First-principles data

Formula  Case  Functional  Remark  Result
α-quartz germanium oxide  V$_\text{Ge}$–H$_\text{i}$ complex, charge -3, atom: Ge with 5 O at 1.78 to 1.92 Å and 1 Ge at 2.69 Å, 1.9 Å from the defect  r²SCAN ΔSCF  such values missed their lab check; an unsure alignment  ΔBE(Ge 2p) vs. defect-free bulk -2.03 eV; initial-state Ge 2p binding-energy shift with respect to the pristine crystal -1.94 eV
relaxed-Si$_{0.25}$Ge$_{0.75}$(001)/SiO$_2$ heterostructure  Ge atom (bonded to 1 Si at 2.50 Å and 2 Ge at 2.54 to 2.56 Å; 0.0 Å from the defect's centre; 0.1 Å into the Si0.25Ge0.75 from the interface) at a Ge dangling bond (backed by two Ge and one Si) (charge -1; 0.1 Å into the Si0.25Ge0.75 from the interface) in a stack  r²SCAN ΔSCF on HSE06 geometries  atoms' shifts narrowly missed their lab check; one small model of the interface; the alloy is an ordered stand-in  Ge 2p BE shift vs. the same atom without the defect -1.37 eV
Ge(001) with an overlayer of GeO$_2$  Ge atom (bonded to 5 O at 1.75 to 2.00 Å; 3.3 Å from the defect's centre; 2.9 Å into the amorphous GeO2 from the interface) at interstitial H (charge -1; 0.1 Å into the amorphous GeO2 from the interface) in a stack  PBEsol ΔSCF on HSE06 geometries  atoms' shifts narrowly missed their lab check; one small model of the interface; includes a wider rearrangement of the stack; atoms move off their sites  Ge 2p BE shift vs. the same atom without the defect -0.45 eV; ΔE$_B$^initial(Ge 2p) vs. the same atom without the defect -0.54 eV; final-state term of ΔE$_B$(Ge 2p) relative to the same atom in the defect-free model 0.09 eV
pseudomorphic Si0.5Ge0.5 on Si(001)  Ge atom (bonded to 1 Si at 2.42 Å and 2 Ge at 2.45 to 2.60 Å; 2.0 Å from the defect's centre; 4.9 Å into the Si0.5Ge0.5 from the interface) at a Si vacancy (charge 0; 3.5 Å into the Si0.5Ge0.5 from the interface) in a stack  PBEsol ΔSCF on HSE06 geometries  atoms' shifts narrowly missed their lab check; one small model of the interface  Ge 2p BE shift vs. the same atom without the defect -0.19 eV; ΔE$_B$^initial(Ge 2p) vs. the same atom without the defect 0.06 eV; final-state term of ΔE$_B$(Ge 2p) relative to the same atom in the defect-free model -0.25 eV